Compound & Symmetry & System & Method & out-of-plane strain normal to (11$\bar{2}$0) [%] \\
\hline
rhombohedral InGa$_{2}$Al$_{2}$P$_{5}$ (indium gallium aluminum phosphide) & R3m & (11$\bar{2}$0) biaxial strain, ε = +3% & PBEsol & -1.638 \\
NiPt & P3m1 & -0.8% biaxial strain in the (11-20) plane & PBE & 0.709 \\
HgZnSe2 & R3m & +1.6% biaxial strain in the (11-20) plane & PBE & -1.379 \\
In2GaAlO6 & P-6m2 & +1% biaxial strain in the (11-20) plane & PBEsol & -0.965 \\
4H-Si & P63/mmc & +1% biaxial strain in the (11-20) plane & PBEsol & -0.503 \\
trigonal BeZn$_{3}$S$_{4}$ (beryllium zinc sulfide) & P3m1 & (11$\bar{2}$0) biaxial strain, ε = +1% & r2SCAN & -0.759 \\
β-Si$_{3}$N$_{4}$ & P6$_{3}$/m & (11$\bar{2}$0) biaxial strain, ε = +0.8% & PBEsol & -0.595 \\
rosiaite (PbSb$_{2}$O$_{6}$) & - & (11$\bar{2}$0) biaxial strain, ε = +0.5% & PBE & -0.369 \\
trigonal HgZnSSe & P3m1 & (11$\bar{2}$0) biaxial strain, ε = -1% & PBEsol & 1.158 \\
trigonal intermetallic Ru$_{3}$Ir & P$\bar{3}$m1 & (11$\bar{2}$0) biaxial strain, ε = -2% & r2SCAN & 1.426 \\
hexagonal GeSi$_{2}$C$_{3}$ & P6$_{3}$mc & (11$\bar{2}$0) biaxial strain, ε = -1.6% & PBE & 0.598 \\
YScInN3 & P3m1 & -0.8% biaxial strain in the (11-20) plane & PBEsol & 0.486 \\